Computed values

At the LDA level, Ti,C-codoped wurtzite AlN with 4.17% of the cation sites occupied by Ti and 4.17% of the anion sites by C (stress-free, Al$_{46}$Ti$_{2}$C$_{2}$N$_{46}$ SQS supercell, one configuration) (remark: the same calculation in r2SCAN+rVV10 missed its lab check) shows an optical permittivity perpendicular to c of 4.69 and an optical permittivity along c of 5.08.
According to r2SCAN, wurtzite Al0.67Sc0.33N with La on 16.7% of the cation sites ((0001) film at -3% biaxial strain, one quasi-random Al24Sc16La8N48 cell) (remark: the same calculation in r2SCAN+rVV10 missed its lab check) has an optical permittivity perpendicular to c of 5.82 and an optical permittivity along c of 5.91.
At the HSE06 level, wz-GaN:Zn,Sn with 12.5% Zn and 12.5% Sn as percentages of all cation sites (stress-free, Ga$_{36}$Zn$_{6}$Sn$_{6}$N$_{48}$ SQS supercell, one configuration) (remark: the same calculation in r2SCAN+rVV10 missed its lab check) shows an optical permittivity perpendicular to c of 5.42 and an optical permittivity along c of 5.61.
According to LDA, wurtzite AlN with Si on 6.25% of the cation sites and compensating vacancies on 2.08% of the cation sites ((0001) film at -2% biaxial strain, one quasi-random Al44Si3N48 cell) (remark: the same calculation in r2SCAN+rVV10 missed its lab check) has an optical permittivity perpendicular to c of 4.43 and an optical permittivity along c of 4.69.